DFT results

V_O near the SiO2/Si(001) interface, model 2, 1.4 Å into the Si from interface 1, total charge 0, reaction: Si-Si + HCl → Si-Cl + H-Si / HISS (remark: one path at one site in one model; may include a change elsewhere in the stack; not checked against measurements) / EIS relative to neutral site + HCl(g) 0.08 eV / transition-state energy relative to the isolated neutral site and gas-phase HCl 1.74 eV / energy change from the isolated neutral site and gaseous HCl to the final state 0.09 eV